Relaxed structures from a DFT study of W(CO)6 adsorbed on bare β-Si3N4(0001)

They can include metastable forms and reference structures, such as a clean host or a free molecule. Learned potentials proposed many of the starting structures, and made any amorphous part.

A slab (C6H18N60O6Si45W), relaxed in r2SCAN+rVV10 with the first 60 atoms held:
136
Lattice="13.1581 0 0 -6.5791 11.3953 0 0 0 28" pbc="T T F"
H 10.907 0.976 5
H 6.859 1.361 5
H 1.971 1.461 5
H 4.328 4.775 5
H 0.28 5.159 5
H 8.55 5.26 5
H -2.251 8.573 5
H 6.859 8.957 5
H 1.971 9.058 5
H 4.546 1.866 5.36
H -0.657 2.727 5.36
H 9.268 3.005 5.359
H -2.033 5.664 5.36
H 5.922 6.525 5.36
H 2.689 6.803 5.359
H 4.546 9.463 5.36
H -0.657 10.323 5.36
H -3.89 10.602 5.359
N 8.772 0 6.197
Si 10.487 0.212 6.197
Si 7.731 1.379 6.197
Si 1.52 2.207 6.197
N -0.203 2.392 6.197
N 4.609 2.426 6.197
N 8.752 2.779 6.197
N 2.193 3.798 6.197
Si 3.908 4.011 6.197
Si 1.152 5.177 6.197
Si 8.099 6.006 6.197
N -1.97 6.225 6.197
N 6.376 6.191 6.197
N 2.173 6.577 6.197
N -4.386 7.597 6.197
Si -2.672 7.809 6.197
Si 7.731 8.975 6.197
Si 1.52 9.804 6.197
N -0.203 9.989 6.197
N 4.609 10.023 6.197
N -4.406 10.375 6.197
N 4.386 0 7.649
N 10.985 1.02 7.649
N 1.97 1.372 7.649
N 6.782 1.406 7.649
Si 5.059 1.591 7.649
Si -1.152 2.42 7.649
Si 9.251 3.586 7.649
N -2.193 3.799 7.649
N 4.406 4.818 7.649
N 0.203 5.205 7.649
N 8.549 5.171 7.649
Si -1.52 5.389 7.649
Si 5.427 6.218 7.649
Si 2.672 7.384 7.649
N 4.386 7.597 7.649
N -2.173 8.617 7.649
N 1.97 8.969 7.649
N 6.782 9.003 7.649
Si 5.059 9.188 7.649
Si -1.152 10.017 7.649
Si -3.908 11.183 7.649
N 8.777 0.007 9.102
Si 10.501 0.187 9.072
Si 7.746 1.401 9.076
Si 1.49 2.208 9.072
N -0.234 2.365 9.112
N 4.666 2.421 9.119
N 8.729 2.831 9.119
N 2.196 3.791 9.102
Si 3.919 3.986 9.076
Si 1.172 5.19 9.075
Si 8.072 6.009 9.076
N 6.342 6.144 9.119
N -1.948 6.213 9.122
N 2.173 6.602 9.122
N 8.764 7.599 9.101
Si -2.671 7.785 9.074
Si 7.745 9.001 9.072
Si 1.498 9.816 9.074
N -0.225 9.977 9.122
N 4.648 10.011 9.112
N -4.415 10.416 9.112
N 10.882 1.057 10.531
N 2.053 1.443 10.531
N 0.236 5.15 10.499
N -2.237 8.616 10.499
N 6.802 8.896 10.531
N 2.001 9.024 10.498
N 6.814 1.272 10.556
Si 5.085 1.583 10.647
Si -1.165 2.403 10.639
Si 9.244 3.613 10.647
N -2.189 3.814 10.645
N 4.273 4.859 10.556
N 8.65 5.266 10.556
Si -1.483 5.374 10.595
Si 5.407 6.2 10.647
Si 2.667 7.425 10.595
N 4.371 7.593 10.645
Si 5.081 9.186 10.639
Si -1.185 9.993 10.594
Si -3.917 11.203 10.639
N -2.182 11.385 10.644
Si 10.471 0.007 11.798
Si 7.981 1.431 11.78
Si 1.349 2.325 11.798
Si 3.828 3.769 11.78
Si 7.929 6.196 11.78
Si 7.917 9.065 11.798
N -0.231 2.299 12.019
N 4.646 2.418 12.03
N 8.741 2.815 12.03
Si 1.064 5.144 12.003
N 6.35 6.163 12.03
Si -2.657 7.903 12.003
Si 1.593 9.746 12.002
N 4.704 10.047 12.019
N -4.474 10.446 12.019
N -1.772 6.389 12.066
N 1.934 6.666 12.066
N -0.16 9.738 12.065
N 2.168 3.796 12.236
N -4.376 7.62 12.236
N 2.208 11.376 12.236
O -0.188 5.075 13.041
O 2.282 8.695 13.037
O -2.091 9.025 13.038
C -0.887 6.269 13.147
C 1.595 7.494 13.145
C -0.708 9.032 13.145
W 0.001 7.602 14.531
C 1.219 8.813 15.643
C 0.428 5.95 15.663
C -1.644 8.067 15.658
O 1.924 9.495 16.24
O 0.652 5.006 16.276
O -2.573 8.354 16.268

A slab (C6H18N60O6Si45W), relaxed in r2SCAN+rVV10 with the first 60 atoms held:
136
Lattice="13.1581 0 0 -6.5791 11.3953 0 0 0 28" pbc="T T F"
H 10.907 0.976 5
H 6.859 1.361 5
H 1.971 1.461 5
H 4.328 4.775 5
H 0.28 5.159 5
H 8.55 5.26 5
H -2.251 8.573 5
H 6.859 8.957 5
H 1.971 9.058 5
H 4.546 1.866 5.36
H -0.657 2.727 5.36
H 9.268 3.005 5.359
H -2.033 5.664 5.36
H 5.922 6.525 5.36
H 2.689 6.803 5.359
H 4.546 9.463 5.36
H -0.657 10.323 5.36
H -3.89 10.602 5.359
N 8.772 0 6.197
Si 10.487 0.212 6.197
Si 7.731 1.379 6.197
Si 1.52 2.207 6.197
N -0.203 2.392 6.197
N 4.609 2.426 6.197
N 8.752 2.779 6.197
N 2.193 3.798 6.197
Si 3.908 4.011 6.197
Si 1.152 5.177 6.197
Si 8.099 6.006 6.197
N -1.97 6.225 6.197
N 6.376 6.191 6.197
N 2.173 6.577 6.197
N -4.386 7.597 6.197
Si -2.672 7.809 6.197
Si 7.731 8.975 6.197
Si 1.52 9.804 6.197
N -0.203 9.989 6.197
N 4.609 10.023 6.197
N -4.406 10.375 6.197
N 4.386 0 7.649
N 10.985 1.02 7.649
N 1.97 1.372 7.649
N 6.782 1.406 7.649
Si 5.059 1.591 7.649
Si -1.152 2.42 7.649
Si 9.251 3.586 7.649
N -2.193 3.799 7.649
N 4.406 4.818 7.649
N 0.203 5.205 7.649
N 8.549 5.171 7.649
Si -1.52 5.389 7.649
Si 5.427 6.218 7.649
Si 2.672 7.384 7.649
N 4.386 7.597 7.649
N -2.173 8.617 7.649
N 1.97 8.969 7.649
N 6.782 9.003 7.649
Si 5.059 9.188 7.649
Si -1.152 10.017 7.649
Si -3.908 11.183 7.649
N 8.782 0.005 9.114
Si 10.502 0.189 9.078
Si 7.749 1.399 9.071
Si 1.48 2.191 9.079
N -0.242 2.365 9.118
N 4.655 2.43 9.109
N 8.739 2.822 9.109
N 2.174 3.782 9.124
Si 3.902 3.983 9.064
Si 1.152 5.187 9.119
Si 8.081 6.005 9.076
N 6.354 6.148 9.113
N -1.939 6.216 9.124
N 2.171 6.591 9.111
N -4.381 7.596 9.123
Si -2.652 7.807 9.095
Si 7.754 8.999 9.064
Si 1.489 9.813 9.091
N -0.226 9.966 9.091
N 4.648 10.013 9.109
N -4.415 10.411 9.106
N 6.824 1.319 10.531
N 2.002 1.398 10.549
N 4.277 4.856 10.528
Si 2.714 7.46 10.518
N -2.241 8.67 10.536
N 6.802 8.931 10.518
N 2.021 9.021 10.526
N 4.395 0.022 10.568
N 10.917 1.013 10.561
Si 5.104 1.588 10.629
Si -1.173 2.391 10.645
Si 9.222 3.579 10.648
N 10.95 3.789 10.626
N 0.227 5.181 10.607
N 8.621 5.239 10.563
Si -1.495 5.332 10.567
Si 5.405 6.184 10.623
N 4.404 7.594 10.597
Si 5.084 9.191 10.627
Si -1.123 10.054 10.625
Si -3.876 11.188 10.62
Si 7.972 1.366 11.786
Si 1.368 2.357 11.79
Si 3.873 3.763 11.757
Si 7.869 6.151 11.777
Si 7.88 9.059 11.8
Si 3.873 11.342 11.812
N -1.949 6.333 11.936
Si -2.791 7.903 11.939
N -0.217 2.432 12.026
N 4.678 2.411 12.027
N 8.746 2.757 12.024
N 6.293 6.117 12.041
N 2.07 6.663 11.967
Si 1.399 9.751 11.991
N -0.195 10.015 11.976
N 4.719 9.999 12.044
N -4.304 10.317 12.013
Si 1.097 5.166 12.133
N 2.226 3.794 12.201
N 8.681 7.592 12.242
N 2.221 11.327 12.276
C -1.317 6.76 13.045
C 1.619 7.317 13.046
O 1.857 8.609 13.175
O -1.904 7.957 13.37
W 0.287 6.127 14.372
C 0.579 4.168 14.565
O 0.789 3.066 14.82
C -1.361 5.546 15.426
C -0.001 7.952 15.4
C 1.93 6.075 15.58
O -2.33 5.268 15.963
O -0.104 8.893 16.02
O 2.876 6.085 16.222

A slab (C6H18N60O6Si45W), relaxed in r2SCAN+rVV10 with the first 60 atoms held:
136
Lattice="13.1581 0 0 -6.5791 11.3953 0 0 0 28" pbc="T T F"
H 10.907 0.976 5
H 6.859 1.361 5
H 1.971 1.461 5
H 4.328 4.775 5
H 0.28 5.159 5
H 8.55 5.26 5
H -2.251 8.573 5
H 6.859 8.957 5
H 1.971 9.058 5
H 4.546 1.866 5.36
H -0.657 2.727 5.36
H 9.268 3.005 5.359
H -2.033 5.664 5.36
H 5.922 6.525 5.36
H 2.689 6.803 5.359
H 4.546 9.463 5.36
H -0.657 10.323 5.36
H -3.89 10.602 5.359
N 8.772 0 6.197
Si 10.487 0.212 6.197
Si 7.731 1.379 6.197
Si 1.52 2.207 6.197
N -0.203 2.392 6.197
N 4.609 2.426 6.197
N 8.752 2.779 6.197
N 2.193 3.798 6.197
Si 3.908 4.011 6.197
Si 1.152 5.177 6.197
Si 8.099 6.006 6.197
N -1.97 6.225 6.197
N 6.376 6.191 6.197
N 2.173 6.577 6.197
N -4.386 7.597 6.197
Si -2.672 7.809 6.197
Si 7.731 8.975 6.197
Si 1.52 9.804 6.197
N -0.203 9.989 6.197
N 4.609 10.023 6.197
N -4.406 10.375 6.197
N 4.386 0 7.649
N 10.985 1.02 7.649
N 1.97 1.372 7.649
N 6.782 1.406 7.649
Si 5.059 1.591 7.649
Si -1.152 2.42 7.649
Si 9.251 3.586 7.649
N -2.193 3.799 7.649
N 4.406 4.818 7.649
N 0.203 5.205 7.649
N 8.549 5.171 7.649
Si -1.52 5.389 7.649
Si 5.427 6.218 7.649
Si 2.672 7.384 7.649
N 4.386 7.597 7.649
N -2.173 8.617 7.649
N 1.97 8.969 7.649
N 6.782 9.003 7.649
Si 5.059 9.188 7.649
Si -1.152 10.017 7.649
Si -3.908 11.183 7.649
N 8.755 0.001 9.117
Si 10.481 0.195 9.089
Si 7.736 1.393 9.078
Si 1.521 2.199 9.127
N -0.207 2.386 9.11
N 4.659 2.412 9.121
N 8.752 2.793 9.099
N 2.236 3.796 9.146
Si 3.963 3.992 9.094
Si 1.18 5.182 9.066
Si 8.068 6.02 9.054
N -1.934 6.221 9.112
N 6.352 6.173 9.101
N 2.147 6.612 9.107
N 8.765 7.597 9.148
Si -2.663 7.797 9.082
Si 7.714 9.001 9.121
Si 1.485 9.806 9.071
N -0.237 9.963 9.107
N 4.616 10.028 9.069
N -4.416 10.402 9.12
N 10.909 1.042 10.529
Si -1.22 2.411 10.53
N 0.233 5.074 10.528
N 8.563 5.153 10.486
N 6.725 8.928 10.518
N 1.998 9.04 10.531
N 1.978 1.39 10.602
N 6.816 1.354 10.56
Si 5.084 1.576 10.646
Si 9.256 3.56 10.609
N -2.192 3.807 10.598
N 4.44 4.845 10.591
Si -1.48 5.386 10.621
Si 5.405 6.306 10.577
Si 2.626 7.424 10.631
N 4.338 7.61 10.562
N -2.251 8.644 10.558
Si 4.978 9.226 10.586
Si -1.135 10.004 10.648
Si -3.891 11.208 10.585
N -2.189 11.383 10.62
Si 7.957 1.49 11.822
Si 3.854 3.796 11.804
Si 1.385 5.25 11.759
Si 8.109 6.023 11.812
Si -2.676 7.567 11.789
Si 1.409 10.028 11.789
N 6.539 6.6 11.919
N 4.486 9.992 11.947
O -4.413 10.35 11.897
Si 10.579 0.136 11.997
N -0.22 2.243 11.976
N 4.598 2.395 12.03
N 8.696 2.904 12.046
N -1.888 6.191 12.029
N 2.157 6.624 12.025
Si 7.27 8.309 12.027
N -0.184 10.009 12.024
Si 1.566 2.124 12.148
N 2.184 3.811 12.193
N 8.802 0.076 12.282
N -4.309 7.482 12.262
C -0.543 1.495 13.047
C -5.307 10.495 13.005
O 11.37 1.061 13.177
N 7.14 9.465 13.27
W 1.164 0.894 14.331
C 2.638 2.191 14.593
O 3.47 2.951 14.841
C -3.973 11.109 15.158
C 6.458 11.049 15.462
C 0.351 2.264 15.59
O -3.184 10.384 15.558
O 5.777 10.452 16.141
O -0.158 3.027 16.276
